DFT results

gaseous Nb4F20 in the saturated vapor over solid Nb4F20, molecular crystal, space group C2/m, 1 formula unit per primitive cell | r2SCAN-D4//rev-vdW-DF2 (remark: the same calculation in rev-vdW-DF2 missed its lab check on differences between like compounds; melting and decomposition are ignored) | mole fraction at T(P_vap = 1 Torr) 0.94
t-Hf0.5Zr0.5O2:Gd (P42/nmc) with 12.5% Gd on the cation sublattice and 3.12% charge-compensating V_O on the O sublattice, epitaxial constraint: polar phase (001), biaxial strain -2%, orientation of lowest energy for this phase, 1 SQS, Hf14Zr14Gd4O62 | LDA (remark: the same calculation in r2SCAN+rVV10 missed its lab check; the tetragonal cell is distorted, and is tetragonal only on average; nearer to cubic than to tetragonal) | tr(ε^S)/3 (static, relative) 26.3 | zero-frequency relative permittivity along the film normal at constant strain, with the tetrad axis parallel to the normal 24.7 | smallest principal value of ε_r^S (static) 24.4 | intermediate principal static κ at fixed strain 26.5 | largest principal static ε_r at constant strain 28.0
TiN(001)/monoclinic ZrO2(010)/TiN(001) capacitor with excess oxygen (5.5 atoms/nm²), added Al atom (bonded to 5 O at 1.75 to 2.08 Å; 3.4 Å into the monoclinic ZrO2(010) from the electrode's outer plane) at Al on Zr's site (3.4 Å into the monoclinic ZrO2(010) from the electrode's outer plane) in a stack | r²SCAN (remark: one small model of the interface; includes a wider rearrangement of the stack; atoms move off their sites) | Bader partial charge q of aluminum (ground state) 2.59 e | number of electrons gained by the core-ionized atom in bands within ~1 eV of E_F 0.00
clean (010) face of orthorhombic NiSi (Pnma, shortest axis b), surface Ni atom (bonded to H and 4 Si, and to Si of the adsorbate; 0.2 Å above the adsorbate-free surface's top heavy atom) beside intact adsorbed SiH4, 0.89 nm⁻² coverage | r2SCAN ΔSCF on r2SCAN+rVV10 geometries (remark: its lab check passed, but had no case like this; the thin slab distorts; the surface is metastable, as it has a lower form; its calibration, in a metal, may not carry over; at best metastable, as a reacted form is lower) | Ni 2p3/2 BE (vs. E_F, one-point calibration to experiment) 853.41 eV
unsupported 2-cation-layer (111) slab cleaved from ferroelectric o-Hf0.5Zr0.5O2 (Pca21), polar along c, Hf and Zr ordered in alternate layers, positive face with 4 adsorbed H2O minus 1 H⁺, negative face with 4 adsorbed H2O plus 1 H⁺, all per 45 Å² | one-shot HSE06 on r2SCAN+rVV10 orbitals and geometries (remark: not checked against measurements; the lowest empty level may be a vacuum state; some molecules are loosely bound and turn easily; sensitive to the arrangement of H; the k-mesh can miss a band edge) | electron affinity χ of the positively poled surface 1.51 eV | electron affinity (negative polarization face) 0.48 eV | computed E_gap (counting any surface states) 5.49 eV
ZrO2:Ti (Pca2₁, Ti on 6.25% of cation sites), (001) layer under equibiaxial strain of +3%, one Zr30Ti2O64 special quasi-random cell, domain-wall-free switching with interchange of spacer and polar sublayers | r2SCAN+rVV10 | average volume per cation in the transition-state structure 35.23 Å3 | computed E_gap (at the transition state) 3.52 eV
molybdenum (Mo) in No. 229, [0-11] step (for a miscut toward (100)) on the (211) surface, non-reconstructed (411) vicinal slab, 1 ML step height, 4.5 Å terrace width | r2SCAN+rVV10 on rescaled PBEsol geometries (remark: such dipoles came out smaller than the few measured ones) | step-edge dipole p_step per unit cell along the step (positive if the work function drops) 0.156 D
nickel disilicide (NiSi2) in No. 225, germanium atoms randomly occupying silicon lattice sites, 18% of Si sites, equivalent to 12.1 per 100 total lattice sites | PBEsol | density ρ 5.39 g/cm^3 | volume dilatation referred to a perfect lattice of as many sites (uncertain by no less than 0.5 percentage points) 3.1 %
GaP in P63mc, slip by 1/3[-12-10] on (10-10), between atomic planes 1.11 Å apart, between its closer planes | r²SCAN (remark: not checked against measurements) | γ_us (normal relaxation only) 2015 mJ/m² | position of the unstable stacking fault as a fraction of the slip vector (normal relaxation only) 0.5 | ideal shear strength (atoms relaxed only normal to the slip plane) 25.24 GPa
O interstitial defect in amorphous InGaZnO4, site relaxing to an O–O peroxide dimer in the 0 charge state, with neighbors Ga at 1.88 Å and Zn at 2.07 Å on one end, two Zn at 2.00 and 2.22 Å on the other | HSE06 (remark: a learned potential made the glass; not checked against measurements, and a related check on crystals missed; a single hole may be bound too weakly; one site in one model) | (0/-) CTL below the CBM 0.61 eV | (0/-) CTL above the VBM 1.97 eV
6-atom Sb cluster on bare distorted cubic TaN(100), most stable three-dimensional or standing geometry | PBEsol (remark: a soft, vacancy-free slab, unlike the real crystal) | d_min(Sb-Sb) in the cluster 2.82 Å | shortest interatomic distance to N in the surface 2.68 Å | overall charge state of the cluster from Bader charge analysis -1.09 e | total Hirshfeld spin moment of the cluster 0.0 μ_B | adhesion energy relative to the free cluster frozen in its supported geometry (positive = bound) 8.39 eV
unsupported 6-cation-layer (100) slab cleaved from ferroelectric o-ZrO2 (Pca21), polar axis c, 1×2 cell, bare, doped with 1 Si for Zr per 51 Å² cell, dopants in the middle layers | one-shot HSE06 on r2SCAN+rVV10 orbitals and geometries (remark: not checked against measurements; includes the doped film's leaving its phase) | E_sol (α-cristobalite in, m-ZrO2 out) 0.582 eV per Si
amorphous In-Ga oxide (In:Ga = 3:1), 13 non-hydroxyl O atoms (those within 4 Å of the defect) at interstitial H (charge +1; as a hydroxyl; nearest metals In at 2.5 Å, In at 2.7 Å, In at 2.7 Å, In at 2.9 Å and In at 3.0 Å) | r²SCAN (remark: not checked against measurements; a learned potential made the glass; includes a lasting rearrangement of the glass; without the cell's charged background, about 0.2 eV higher per unit of positive charge) | site-averaged initial-state O 1s CLBE shift relative to the same sites without the defect 0.04 eV
2H-aluminum nitride, pair made of Ge replacing Al and O replacing N, charge -2, Cs symmetry, atom: the defect's O, with 3 Al as neighbours | r²SCAN | on-site force constant along the stiffest axis (all other atoms fixed) 25.0 eV/Å² | second-largest eigenvalue of the single-atom Hessian (all other atoms frozen) 23.4 eV/Å² | smallest eigenvalue of the on-site force-constant matrix with all other atoms held fixed 7.51 eV/Å²
V_Si on CaSi(110) (CrB prototype, Ca termination), most stable termination, unreconstructed | RPBE (remark: not checked against measurements; its lowest form is Ca vacancy plus Ca on Si's site; uses lower magnetic states in which it wasn't relaxed; this ideal face wouldn't be stable in equilibrium) | E_f,eff (300 °C, stoichiometric bulk reference) 0.25 eV
electron-impact cracking of ZrF4(OH2) gas to ZrF3(OH2)⁺ + F + 2e⁻ | ωB97M-V//ωB97X-D3(BJ) (remark: not checked against measurements) | reaction threshold energy from thermochemistry at 0 K 12.97 eV
the aqueous equilibrium [Ru(NH3)(H2O)5]²⁺ + NH3 ⇌ [Ru(NH3)2(H2O)4]²⁺ + H2O | ωB97M-V/C-PCM//B3LYP-D4 with no outer waters (remark: the same calculation in ωB97M-V/SMD missed its lab check) | log K for binding at 25 °C 8.7
an isolated pair of neutral Cu and Kr atoms, lowest electronic state found, head-on collision, by centre-of-mass energy | scalar-relativistic ωB97M-V (remark: not checked against measurements) | internuclear separation at closest approach for E = 1 eV 2.059 Å | internuclear separation at closest approach for E = 3 eV 1.810 Å | internuclear separation at closest approach for E = 10 eV 1.541 Å | internuclear separation at closest approach for E = 30 eV 1.291 Å | internuclear separation at closest approach for E = 100 eV 1.021 Å | internuclear separation at closest approach for E = 300 eV 0.804 Å
monoclinic β polymorph of Ga2O3 (C2/m) with Ga-site Nb doping (site fraction 4.17%, dopant density 1.6×10²¹/cm³), dopants: neutral and periodic, site neighbors: 6 O, lattice: undoped r2SCAN, site symmetry: m, SOC: off | TASK on r2SCAN geometries (remark: not checked against measurements; dopant states pin the Fermi level, so the carrier count is an estimate) | E_F − E_C 0.344 eV
one Mn atom on free-standing graphene with a V_1 defect (single C vacancy), relaxed adsorption geometry | r2SCAN+rVV10 | Bader charge of Mn 1.02 e | Hirshfeld moment on Mn 2.87 μ_B | total magnetisation 3 μ_B | minimum Mn–C separation 1.82 Å
ZB indium arsenide, Y replacing In | r2SCAN+rVV10 | yttrium Bader net charge at a total defect charge of 0 1.81 e
vacuum-separated HfO2 (100) slab containing 6 cation layers and constructed from the monoclinic structure (space group P21/c), 1 O_ads (peroxide)/27 Å² on each face | r2SCAN on r2SCAN+rVV10 geometries (remark: not checked against measurements) | specific surface energy (mean of both faces, relative to the crystal and free O2 at 0 K) 2.26 J/m² | E_form from bulk monoclinic P21/c and free molecular O2 at 0 K 640.7 meV per cation | peroxide formation energy per added O, referenced to the clean slab and O2 (negative = exothermic) 0.508 eV | absolute electrostatic potential energy difference between the vacuum regions on either side of the slab 0.92 eV
homogeneous gas-phase ligand metathesis TaCl5 + SiH3N(CH3)2 → Ta(N(CH3)2)Cl4 + SiH3Cl | ωB97X-D3(BJ) | new Ta–N bond length in the first product 1.90 Å | BO_Mayer(Ta–N) of the new bond in product 1 1.35 | q_Hirshfeld(Ta) in product 1 0.63 e | Si-Cl distance (new bond, second product) 2.05 Å | MBO of the newly formed Si–Cl bond in product 2 1.13 | Hirshfeld partial charge q(Si) in the second product 0.34 e
the gas-phase dissociation Zr(SiH3)Cl3 → ZrCl3 + SiH3 | ωB97M-V//ωB97X-D3(BJ) (remark: not checked against measurements) | BDE at 0 K 2.34 eV